With LAK on r²SCAN geometries, we obtain for an H that isn't a hydroxyl's at an O vacancy holding two H (charge +1; with a neutral H atom or a hole on O) in am-InGaZnO4 (remark: not checked against measurements; a learned potential made the glass; such forms are almost never the stable ones; some sites aren't minima in HSE06; most sites ionize in HSE06) an average isotropic ¹H hyperfine coupling constant over 10 sites of 481 MHz, a lowest of 10 site values of the isotropic ¹H hyperfine parameter of 4 MHz, a ¹H isotropic hyperfine parameter (upper end of the range over 10 sites) of 854 MHz, a variability (1 SD) of the Fermi contact term of the ¹H hyperfine interaction across 10 sites of 313 MHz, an isotropic ¹H hyperfine coupling (mean over the 4 sites where it's bonded to 1 In and 1 Zn) of 520 MHz and an isotropic ¹H hyperfine coupling (mean over the 4 sites where it's bonded to 2 Zn) of 501 MHz.

Calculations on the undissociated screw dislocation in GaP [F-43m, cubic] (b = 1/2⟨110⟩, line direction ⟨110⟩, lowest-energy core found, periodic dislocation dipole, core separation 19 Å) with DFT (r2SCAN) (remark: not checked against measurements) yield a minimum bond angle in the dislocation core of 85 degrees, a maximum bond angle at the dislocation core of 127 degrees, a (ΔV/V_bulk)_min of the atomic Voronoi cells at the core of -4.6 % and an upper limit of the per-atom Voronoi volume change with respect to the perfect crystal, core region of 9.2 %.

With PBEsol on HSE06 geometries, we obtain for an oxygen–zirconium divacancy (V_O–V_Zr) in m-ZrO2 (q = -1, S = 1/2, 3-fold coordinated O site with a mean Zr–O distance of 2.09 Å, approximate C1 symmetry) (remark: this charge is never the stable one) a spin population summed over all O atoms of 1.03 electrons and a spin population summed over all Zr atoms of -0.03 electrons.

With harmonic transition-state theory on rev-vdW-DF2, we obtain for MoCl2* + H* → MoCl* + HCl* on Si-terminated Mo3Si(110) (remark: this method missed its lab check on barriers) a log10 of the forward rate coefficient in s⁻¹ per surface site at 200 °C, for unit coverages of the reactants of 2.8, a log10 of the forward rate coefficient in s⁻¹ per surface site at 300 °C, for unit coverages of the reactants of 4.8, a log10 of the forward rate coefficient in s⁻¹ per surface site at 400 °C, for unit coverages of the reactants of 6.2 and a log10(k_rev/s⁻¹) at 300 °C, per site at unit coverages of 12.2.

With rev-vdW-DF2, we obtain for W(110) with adsorbed SiF2 and no other surface species or termination layer (molecular adsorption, coverage 0.88 nm⁻²) a d_min(Si_ads-W_surf) of 2.52 Å.

With PBE0-D3(BJ), we obtain for the gas-phase reaction [In(NEtMe)]2 → 2 In(NEtMe) (remark: not checked against measurements) a ΔH_diss(298 K) of 109.9 kJ mol⁻¹ and an entropy of reaction at 298 K and 1 bar of 190 J/(mol K).

Calculations on the gas-phase dissociative electron attachment e⁻ + Sn(OEt) → Sn⁻ + OEt with PBE0-D3(BJ)//ωB97X-D3(BJ) (remark: not checked against measurements; a structure keeps a stray imaginary mode) yield a thermochemical threshold at 0 K of 1.74 eV.

Calculations on BH on B/Mo(110) at an B precoverage of 23.2 atoms/nm² (surface cell area 1.12 nm²) with RPBE//rev-vdW-DF2 (remark: the same calculation in rev-vdW-DF2 missed its lab check on clean surfaces) yield a formation energy (reference species: BH3(g), H2(g)) of -1.90 eV and an adsorption energy difference from the bare surface (positive if weaker) of -0.55 eV.

With DFT (PBEsol), we obtain for Ru lattice sites left vacant at random in RuSi [Pm-3m, cubic] (24% of Ru sites, equivalent to 11.8 per 100 total lattice sites) a minimum interatomic distance r_min for Ru-Ru pairs of 2.78 Å, a shortest Ru–Si distance of 2.30 Å and a minimum interatomic distance r_min for Si-Si pairs of 2.43 Å.

Calculations on the aqueous-phase oxidation of GeH2(SiH3)-SiH3 (a cluster representing SiGe) at the Ge-Si bond by the HO2⁻ ion (oxidation via a stepwise pathway, no additional explicit solvent water, etchant at 1 M) with LC-ωPBE-D3(BJ)/SMD//B3LYP-D4 (remark: this method missed its lab check; with so few waters the separated reactants lie too high, so the etchant seems too reactive) yield a Gibbs free energy of the reactant complex relative to the separated reactants at 25 °C of 26.6 kJ mol⁻¹, a ΔG of TS1 for Si-O bond formation at 25 °C with respect to the separate reactants of 31.7 kJ mol⁻¹, a free energy of the intermediate before bond cleavage with respect to the isolated reactants at 25 °C of -7.2 kJ mol⁻¹, a Gibbs energy of the second transition state relative to the separated reactants (Ge-O forms, Ge-Si breaks and O-O breaks, 25 °C) of 36.7 kJ/mol and a ΔGPC relative to isolated reactants (T = 25 °C) of -419.9 kJ mol⁻¹.

With hybrid DFT (HSE06), we obtain for vanadium substituting for Mo in 2H-MoS2 [P63/mmc, hexagonal] (remark: this method missed its lab check) a max. stable charge state q of 0.00 e and a lowest stable net charge of -1 e.

With PBEsol ΔSCF on r²SCAN geometries, we obtain for Bi on Zn's site in wurtzite ZnO [P63mc] (charge +1, atom: O with 3 Zn at 1.99 to 2.01 Å and 1 Bi at 2.21 Å, 2.2 Å from the defect) (remark: such values missed their lab check) a binding-energy shift of the O 1s photoemission peak from its position in the defect-free material of 0.39 eV.